Simulation summary

| crystal | system | method | remark | energy of the initial state relative to the neutral passivated site alone and H2 in the gas [eV] | energy of the transition state relative to the neutral passivated site alone and H2 in the gas [eV] | energy of the final state relative to the neutral passivated site alone and H2 in the gas [eV] |
|---|---|---|---|---|---|---|
| non-bridging O with a dangling bond, bonded to one Si, near the SiO$_{2}$/Si(001) interface of model 2 | 3.4 Å into the amorphous SiO2 from interface 2, total charge 0, reaction: O-H + H′2 → O-H′ + HH′ | DFT-HSE06 | one path at one site in one model; this method missed its lab check | 0.41 | 3.02 | 0.38 |
| Si2=N• dangling bond near the Si$_{3}$N$_{4}$/polar Al$_{0.25}$Ga$_{0.75}$N interfaces | 3.3 Å into the amorphous Si3N4 from interface 1, the metal face, (0001), of Al0.25Ga0.75N against Si3N4, total charge 0, reaction: N-H + H′2 → N-H′ + HH′ | HISS | one path at one site in one model; not checked against measurements | 0.43 | 2.50 | 0.43 |
| Si dangling bond backed by three C near the nitrided SiO$_{2}$/4H-SiC interface on the polar faces | 0.7 Å into the 4H-SiC from interface 1, the Si face, (0001), of 4H-SiC against nitrided SiO2, total charge 0, reaction: Si-H + H′2 → Si-H′ + HH′ | HISS | one path at one site in one model; the same calculation in HSE06 missed its lab check | 0.32 | 2.93 | 0.32 |
| threefold-coordinated N with a dangling bond (bonded to two Si and one Ga) near Si$_{3}$N$_{4}$/GaN interfaces on polar GaN faces | 1.1 Å into the amorphous Si3N4 from interface 1, the Ga face, (0001), of GaN against Si3N4, total charge 0, reaction: N-H + H′2 → N-H′ + HH′ | HISS | one path at one site in one model; not checked against measurements | 0.91 | 4.01 | 0.91 |